{"compound": "TiAg3Zn12", "space_group": "P4/mmm, #123", "system": "v_Zn (q = 0) center (site 1 of 5), 32-atom cell, from the pure elements", "method": "DFT (PBEsol)", "defect formation energy [eV]": 1.68}